Calculated properties

With transition-state theory on r2SCAN+rVV10, we obtain for tetraisopropoxohafnium adsorbed on a full inhibitor layer of (dimethylamino)trimethylsilane (bound by SiMe3(NMe2) → SiC5H14N* + ½ H2; 2.0 per nm²) on bare W(110) (1.48 nm² cell, gas at 10 Pa) (remark: not checked against measurements; with estimated vibrations) a lg θeq for molecular adsorption at 250 °C, with no reactions considered of -8.8. Calculations on MoCl5 adsorbed on clean TiN (100) facet (1.16 nm² cell, gas at 10 Pa) with transition-state theory on r2SCAN+rVV10 (remark: not checked against measurements) yield a lg θeq for molecular adsorption at 250 °C, with no reactions considered of 0.0. With transition-state theory on optB88-vdW//r2SCAN+rVV10, we obtain for HfCl4 adsorbed on clean copper (110) surface (1.08 nm² cell, gas at 10 Pa) (remark: not checked against measurements) a lg θeq for molecular adsorption at 250 °C, with no reactions considered of 0.0. With transition-state theory on ωB97M-V//r2SCAN+rVV10, we obtain for imidazole adsorbed on amorphous SiO2 with 4.1 OH per nm² (1.45 nm² cell, gas at 10 Pa) (remark: not checked against measurements; one patch of a glass that a learned potential made; the slab has a lower form) a lg θeq for molecular adsorption at 250 °C, with no reactions considered of -1.2. Calculations on tetrakis(dimethylamido)hafnium adsorbed on a full inhibitor layer of hexanethiol (bound by HexSH + OH* → C6H13S* + H2O; 4.2 per nm²) on amorphous HfO2 with 6.7 OH per nm² (1.19 nm² cell, gas at 10 Pa) with transition-state theory on HSE06-D3(BJ)//r2SCAN+rVV10 (remark: not checked against measurements; one patch of a glass that a learned potential made; with estimated vibrations) yield a lg θeq for molecular adsorption at 250 °C, with no reactions considered of -9.1. With transition-state theory on r2SCAN+rVV10, we obtain for bis(ethylcyclopentadienyl)ruthenium adsorbed on a full inhibitor layer of butanoic acid (bound by nPrCOOH → C4H7O2* + ½ H2; 6.3 per nm²) on clean ruthenium (0001) surface (1.57 nm² cell, gas at 10 Pa) (remark: not checked against measurements; with estimated vibrations) a lg θeq for molecular adsorption at 250 °C, with no reactions considered of -10.0. Calculations on SiHCl3 adsorbed on amorphous Si3N4 film surface with NH2 and NH site densities of 4.3 and 4.3 nm⁻², respectively (1.16 nm² cell, gas at 10 Pa) with transition-state theory on ωB97M-V//r2SCAN+rVV10 (remark: not checked against measurements; includes a surface proton's move; one patch of a glass that a learned potential made; the slab has a lower form) yield a lg θeq for molecular adsorption at 250 °C, with no reactions considered of -5.7. With transition-state theory on optB88-vdW//r2SCAN+rVV10, we obtain for tricarbonyl(2,3-dimethylbutadiene)ruthenium adsorbed on OH-terminated amorphous Al2O3 (7.2 OH nm⁻²) (1.11 nm² cell, gas at 10 Pa) (remark: not checked against measurements; one patch of a glass that a learned potential made; the slab has a lower form) a lg θeq for molecular adsorption at 250 °C, with no reactions considered of -4.2.